m-zirconium oxide, niobium substitutional on zirconium neighboring interstitial hydrogen, charge -1, spin 1/2, about C1 symmetry, nucleus: Zr with 7 O at 2.07 to 2.27 Å, 3.53 Å from the atom with the most spin by r²SCAN on HSE06 geometries (remark: not checked against measurements) → ⁹¹Zr nuclear quadrupole coupling constant (NQCC) -19.0 MHz
hafnium zirconate in Pc, manganese substitutional on hafnium, polar orthorhombic phase, Hf and Zr in alternate (001) planes, charge -1, spin 2, about C1 symmetry, nucleus: Zr with 7 O at 2.04 to 2.25 Å, 3.37 Å from the atom with the most spin by PBEsol on HSE06 geometries (remark: not checked against measurements) → ⁹¹Zr nuclear quadrupole coupling constant (NQCC) -22.7 MHz
zirconium orthosilicate in I4_1/amd, fluorine substitutional on oxygen neighboring a nitrogen substitutional on oxygen, charge +1, spin 1/2, about Cs symmetry, nucleus: Zr with 6 O at 2.07 to 2.25 Å, 1 N at 2.22 Å and 1 F at 2.61 Å, 2.22 Å from the atom with the most spin by DD-PBE0 on HSE06 geometries → ⁹¹Zr nuclear quadrupole coupling constant (NQCC) -47.7 MHz, ∫(ρ↑ − ρ↓) dV over the atom's Voronoi cell -0.005 electrons
monoclinic HfO2 in P21/c, In on Hf's site next to Zr on Hf's site, charge 0, spin 1/2, about C1 symmetry, nucleus: Zr with 7 O at 2.02 to 2.27 Å, part of the defect, 3.87 Å from the atom with the most spin by HSE → ⁹¹Zr nuclear quadrupole coupling constant (NQCC) -27.6 MHz, η 0.32, ∫(ρ↑ − ρ↓) dV over the atom's Voronoi cell -0.001 electrons